DFT results

Calculations on atomic chlorine adsorbed on the (100) surface of Cu (copper) (Fm-3m) (unreconstructed, with the step along [011], on the vicinal (9 -1 1) surface with terraces 11.4 Å wide, one Cl per 7.6 Å of step) with RPBE on rescaled PBEsol geometries (remark: not checked against measurements) yield a binding energy to the step (from its best terrace site to its best step site, positive if it gathers at steps) of 0.28 eV, a change in the step energy per length (on moving the Cl from the terrace to the step) of -35 meV/Å, a log10 of the ratio of its best step site's occupancy to its best terrace site's (dilute Boltzmann estimate at 25 °C) of 4.7, a log10 of the ratio of its best step site's occupancy to its best terrace site's (dilute Boltzmann estimate at 200 °C) of 2.9 and a log10 of the ratio of its best step site's occupancy to its best terrace site's (dilute Boltzmann estimate at 400 °C) of 2.1. With GGA-PBEsol, we obtain for atomic hydrogen adsorbed on the (111) surface of Pt (platinum) (Fm-3m) (unreconstructed, with the B step (close-packed, with a triangular microfacet), on the vicinal (332) surface with terraces 12.8 Å wide, one H per 8.3 Å of step) (remark: not checked against measurements; the binding is too near zero to tell its sign) a binding energy to the step (from its best terrace site to its best step site, positive if it gathers at steps) of 0.04 eV, a change in the step energy per length (on moving the H from the terrace to the step) of -5 meV/Å, a log10 of the ratio of its best step site's occupancy to its best terrace site's (dilute Boltzmann estimate at 25 °C) of 0.7, a log10 of the ratio of its best step site's occupancy to its best terrace site's (dilute Boltzmann estimate at 200 °C) of 0.5 and a log10 of the ratio of its best step site's occupancy to its best terrace site's (dilute Boltzmann estimate at 400 °C) of 0.3. With RPBE on rescaled PBEsol geometries, we obtain for aluminum as a solute on the (0001) face of Ru (elemental ruthenium) (P63/mmc) (unreconstructed, with the A step (close-packed, with a square microfacet), on the vicinal (01-19) surface with terraces 10.5 Å wide on average, between A and B steps in turn, one Al per 8.1 Å of step) (remark: not checked against measurements) a binding energy to the step (from its best terrace site to its best step site, positive if it gathers at steps) of 0.07 eV, a change in the step energy per length (on moving the Al from the terrace to the step) of -9 meV/Å, a log10 of the ratio of its best step site's occupancy to its best terrace site's (dilute Boltzmann estimate at 25 °C) of 1.2, a log10 of the ratio of its best step site's occupancy to its best terrace site's (dilute Boltzmann estimate at 200 °C) of 0.8 and a log10 of the ratio of its best step site's occupancy to its best terrace site's (dilute Boltzmann estimate at 400 °C) of 0.5. With r²SCAN+rVV10 on rescaled PBEsol geometries, we obtain for the solute Si on the (110) surface of Mo (Im-3m) (unreconstructed, with the step along [1-11], on the vicinal (5 4 -1) surface with terraces 11.5 Å wide, one Si per 8.1 Å of step) (remark: not checked against measurements) a binding energy to the step (from its best terrace site to its best step site, positive if it gathers at steps) of 0.30 eV, a change in the step energy per length (on moving the Si from the terrace to the step) of -36 meV/Å, a log10 of the ratio of its best step site's occupancy to its best terrace site's (dilute Boltzmann estimate at 25 °C) of 5.0, a log10 of the ratio of its best step site's occupancy to its best terrace site's (dilute Boltzmann estimate at 200 °C) of 3.2 and a log10 of the ratio of its best step site's occupancy to its best terrace site's (dilute Boltzmann estimate at 400 °C) of 2.2.